formula, symmetry, method, Sommerfeld constant γ from r2SCAN [mJ/(mol K²)]
TiNb4MoSn2, Pm, r²SCAN with the coupling to phonons, 41.26
ScHf5N5, C2/m, r²SCAN with the coupling to phonons, 14.29
Nb2CuZn5, P4/mmm, r²SCAN with the coupling to phonons, 14.15
Ta2B2C, R-3m, r²SCAN with the coupling to phonons, 5.51
Ti4N3, I4/mmm, r²SCAN with the coupling to phonons, 14.13
SrCu2Si, R-3m, r²SCAN with the coupling to phonons, 3.63
SrGaSn, P3m1, r²SCAN with the coupling to phonons, 5.04
ScMoC2, P6_3/mmc, r²SCAN with the coupling to phonons, 27.51
AcBi2, C2/m, r²SCAN with the coupling to phonons, 4.16
Ac4As3, Pm-3m, r²SCAN with the coupling to phonons, 10.19
Hf5NbN6, C2/m, r²SCAN with the coupling to phonons, 15.46
MgAl2, Fd-3m, r²SCAN with the coupling to phonons, 3.52
Sc2ZrTiN4, R-3m, r²SCAN with the coupling to phonons, 8.63
YSc2Se3, P-3m1, r²SCAN with the coupling to phonons, 17.31
Ca4Ta3NbN8, R-3m, r²SCAN with the coupling to phonons, 29.07
Pd5BH4, C2/m, r²SCAN with the coupling to phonons, 7.63